[r²SCAN+rVV10] InTaOF4 (C2): volume = 16 Å³/atom
[r²SCAN+rVV10] cubic rubidium hexafluorotitanate (Fm-3m, No. 225): volume = 17 Å³/atom
[DFT (r2SCAN)] TlAuO3 (Pnma): density = 10.18 g/cm³, energy above competing phases = 50 meV/atom, cohesive energy = 3.26 eV/atom
[DFT (r2SCAN)] CaMg2Ag (Cmcm): volume = 25 Å³/atom
[r²SCAN+rVV10] Hg5Cl4 (C2/m): volume = 27 Å³/atom
[linear response in PBEsol] La2Cu (C2/m): electron-phonon coupling λ = 1.01
[hybrid DFT (HSE06)] CdSbAsO6 (P312): calculated band gap = 3.6 eV
[an optimally tuned hybrid (PBE-based)] demicheleite-(I) (bismuth sulfoiodide): tuned share of exact exchange at short range = 33.7 %, spread of the Wannier function that it's tuned on = 2.97 Å²